Simulation summary

crystal  case  method  remark  core-level Hf 4f7/2 binding-energy shift (relative to the substrate's own line) [eV]
fluorinated monoclinic HfO₂(001) surface with 7.6 bridging F atoms per nm²  surface Hf atom (bonded to 4 O and 2 F, and to Cl of the adsorbate; 1.1 Å below the adsorbate-free surface's top heavy atom) beside intact adsorbed HfCl4, coverage 0.95 per nm²  HSE06 ΔSCF on r²SCAN+rVV10 geometries  its lab check passed, but had no case like this; one of several forms of this termination; the surface is metastable, as it has a lower form; less sure for a transition metal in a compound  0.48